DFT results

compound, space group, system, theory, result
PbSb2O6-type CaSb2O6, -, "temperature: 300, carriers: electrons, doping: 19", r²SCAN, mobility of electrons at 300 K by AMSET along the second-best axis 76 cm²/(V s); share of polar phonons in the pure crystal's scattering of electrons at 300 K 96 %; rate at which polar phonons scatter electrons in the pure crystal at 300 K 57.7 per ps; mobility with 10¹⁹ electrons per cm³ at 300 K by AMSET 64 cm²/(V s); conductivity with 10¹⁹ electrons per cm³ at 300 K by AMSET 102 S/cm; peak power factor with electrons at 300 K by AMSET along the best axis 3.6 μW/(cm K²)
delafossite AgGaO2, "R-3m, #166", "temperature: 300, carriers: electrons, doping: 19", r²SCAN, mobility of electrons at 300 K by AMSET along the second-best axis 159 cm²/(V s); share of polar phonons in the pure crystal's scattering of electrons at 300 K 87 %; rate at which polar phonons scatter electrons in the pure crystal at 300 K 21.0 per ps; mobility with 10¹⁹ electrons per cm³ at 300 K by AMSET 111 cm²/(V s); conductivity with 10¹⁹ electrons per cm³ at 300 K by AMSET 178 S/cm; peak power factor with electrons at 300 K by AMSET along the best axis 7.3 μW/(cm K²)
delafossite AgAlO2, "R-3m, #166", "temperature: 300, carriers: electrons, doping: 19", r²SCAN, mobility of electrons at 300 K by AMSET along the second-best axis 36 cm²/(V s); share of polar phonons in the pure crystal's scattering of electrons at 300 K 78 %; rate at which polar phonons scatter electrons in the pure crystal at 300 K 37.5 per ps; mobility with 10¹⁹ electrons per cm³ at 300 K by AMSET 46 cm²/(V s); conductivity with 10¹⁹ electrons per cm³ at 300 K by AMSET 73 S/cm; peak figure of merit with electrons at 300 K for an assumed lattice 0.13
tetragonal Zn2GeSiN4, "I-4, #82", "temperature: 300, carriers: electrons, doping: 19", r²SCAN, mobility of electrons at 300 K by AMSET along the second-best axis 628 cm²/(V s); share of polar phonons in the pure crystal's scattering of electrons at 300 K 86 %; rate at which polar phonons scatter electrons in the pure crystal at 300 K 8.7 per ps; mobility with 10¹⁹ electrons per cm³ at 300 K by AMSET 202 cm²/(V s); conductivity with 10¹⁹ electrons per cm³ at 300 K by AMSET 323 S/cm; peak power factor with electrons at 300 K by AMSET along the best axis 5.4 μW/(cm K²)
Ba2SiSb4, I-42d, "temperature: 300, carriers: electrons, doping: 19", r²SCAN, mobility of electrons at 300 K by AMSET along the second-best axis 41 cm²/(V s); share of polar phonons in the pure crystal's scattering of electrons at 300 K 97 %; rate at which polar phonons scatter electrons in the pure crystal at 300 K 77.9 per ps; mobility with 10¹⁹ electrons per cm³ at 300 K by AMSET 32 cm²/(V s); conductivity with 10¹⁹ electrons per cm³ at 300 K by AMSET 51 S/cm; peak power factor with electrons at 300 K by AMSET along the best axis 12.5 μW/(cm K²)